{"compound": "cubic LaFe4P12", "space_group": "Im-3", "system": "neutral vacant Fe site, 34 atoms/cell", "method": "revPBE", "electronic DOS in a window of about ±0.4 eV centered on the Fermi energy [states/eV per atom]": 0.224}
{"compound": "trigonal PdTeSe(11-20) slab", "space_group": "P3m1", "system": "film 9.8 angstroms in thickness", "method": "LDA", "electronic DOS in a window of about ±0.2 eV centered on the Fermi energy [states/eV per atom]": 0.305}
{"compound": "ordered W0.5Mo0.5S2", "system": "neutral Mo-on-W antisite in a sheet, 36 atoms/cell", "method": "r2SCAN", "E_vac − E_VBM [eV]": 6.03}
{"compound": "rhombohedral LiBiO3 (lithium bismuthate)", "space_group": "R-3c", "system": "(11-20) face, film 10.8 angstroms in thickness", "method": "PBEsol", "EA [eV]": 7.15}
{"compound": "hexagonal Ca2Y2CAs2(11-20) slab", "space_group": "P-6m2", "system": "film 10.4 angstroms in thickness", "method": "PBEsol", "surface formation energy [J/m2]": 0.84}
{"compound": "chalcopyrite MgSnAs2", "space_group": "I-42d", "system": "(110) surface, 8.7 Å film", "method": "MACE-MPA-0 (machine-learned potential)", "surface formation energy [J/m2]": 0.51}
{"compound": "monoclinic Hf2SnS6", "space_group": "C2/m", "method": "PBE+D3(BJ)", "volume per atom [Å³/atom]": 22.1}
{"compound": "rhombohedral sodium metaniobate(11-20) slab", "space_group": "R3c", "system": "film 8.1 angstroms in thickness", "method": "LDA", "average distance from each atom to its closest neighbor [Å]": 1.931, "vertical distance between the film's topmost and bottommost nuclei [Å]": 8.835, "closest atom–atom distance [Å]": 1.730}
{"compound": "tetragonal SrCu2As2", "space_group": "I4/mmm", "method": "MS2", "electronic DOS in a window of about ±0.4 eV centered on the Fermi energy [states/eV per atom]": 0.350}
{"compound": "cubic Co (cobalt metal)", "space_group": "Fd-3m", "system": "(001) face, film 7.6 angstroms in thickness", "method": "PBE", "vacuum work function [eV]": 4.39, "experiment": "Co (phase not stated): work function 5 eV (clean surface in vacuum)"}
{"compound": "Si2GeSn", "space_group": "P3m1", "system": "(11-20) surface, 8.2 Å film, hydrogen-capped", "method": "PET-OMat-S (machine-learned potential)", "surface energy referenced to the bulk and molecular H2 [J/m2]": 0.134}
{"compound": "ScInO3", "space_group": "R3c", "method": "MACE-MPA-0 (machine-learned potential)", "lowest Γ-point phonon frequency excluding acoustic modes (imaginary reported as negative) [cm-1]": 135.2}
{"compound": "monoclinic ordered Zr0.5Ti0.5O2(100) slab", "space_group": "C2/m", "system": "film 10.3 angstroms in thickness", "method": "PBE", "E_vac − E_VBM [eV]": 5.99}
{"compound": "HfTiGeSi3", "space_group": "C2", "method": "MACE-MPA-0 (machine-learned potential)", "enthalpy of formation [eV per atom]": -0.45}
{"compound": "β-gallium sesquioxide(100) slab", "space_group": "C2/m", "system": "film 17.9 angstroms in thickness", "method": "PBEsol+D3(BJ)", "E_vac − E_VBM [eV]": 7.05}
{"compound": "monoclinic Al2Ga2CO4", "space_group": "Cc", "method": "r2SCAN", "remark": "doubtful: it includes the strain energy of another functional's geometry", "mixing energy relative to Al4CO4 and Ga4CO4 in the Cmc21 structure [meV atom⁻¹]": -16.48}
{"compound": "CoCu3", "space_group": "Cmcm", "method": "MACE-MPA-0 (machine-learned potential)", "remark": "without LO-TO splitting", "top zone-centre optical mode [cm-1]": 240}
{"compound": "trigonal In6AsP2Sb3(10-10) slab", "space_group": "P31m", "system": "film 20.1 angstroms in thickness", "method": "PBE", "surface formation energy [J/m2]": 0.29}
{"compound": "orthorhombic ordered Mg0.6Zn0.4O(010) slab", "space_group": "Immm", "system": "film 8.6 angstroms in thickness", "method": "r2SCAN", "E_vac − E_VBM [eV]": 5.29}
{"compound": "trigonal SnSi2CGe2(11-20) slab", "space_group": "P3m1", "system": "film 3.8 angstroms in thickness", "method": "PBEsol", "E_vac − E_VBM [eV]": 4.91}
{"compound": "LaSn2Pb", "space_group": "P4/mmm", "method": "MACE-MPA-0 (machine-learned potential)", "compression modulus [GPa]": 53}
{"compound": "rhombohedral ordered In0.5Ga0.5AlO3", "space_group": "R3", "method": "LDA", "remark": "doubtful: it includes the strain energy of another functional's geometry", "enthalpy of formation [eV per atom]": -2.64}
{"compound": "cubic Li3NbS4", "space_group": "P-43m", "system": "As substituting for S, 12.5% As substitution", "method": "r2SCAN", "unit-cell parameter a [Å]": 6.076, "⟨d⟩ from the doped site to its 4 NNs [Å]": 2.702}
{"compound": "orthorhombic ordered In0.2Al0.8P0.6As0.4(100) slab", "space_group": "Imm2", "system": "film 4.0 angstroms in thickness", "method": "LDA", "theoretical band gap [eV]": 1.78}